Crystal & Symmetry & Theory & Remark & Alloy formation enthalpy from the P3m1 parent compounds Cd3STe2 and Cd3SSe2 [meV/atom] \\
\hline
Cd6S2TeSe3 & Cm & PBEsol+D3 & doubtful: it includes the strain energy of another functional's geometry & 5.595 \\